Simulation summary

Crystal; Case; Functional; Remark; Spin-up minus spin-down electron count in the atom's Voronoi cell [electrons]
diamond cubic silicon; Pt(Si)-C(i), charge -1, spin 1/2, about Cs symmetry, nucleus: Si with 4 Si at 2.33 to 2.37 Å, 3.29 Å from the atom with the most spin, mean of 2 alike; PBEsol on HSE06 geometries; another electronic state than HSE06's; 0.007